Computed values

Ga₂Pd [Fm3̄m, No. 225], spin-orbit: if heavy / DFT (r2SCAN) / α²F-weighted log-average phonon energy from r2SCAN, including any correction for SOC 7.9 meV / clean-limit London penetration depth (r2SCAN, with any spin-orbit correction) 31 nm / ξ_0 (clean limit, r2SCAN + any SOC correction) 251 nm / relative spread of the superconducting gap over the Fermi surface (r2SCAN, with any SOC correction) 21 % / λ × mean-squared phonon energy from r2SCAN (SOC correction included, if any) 115 meV²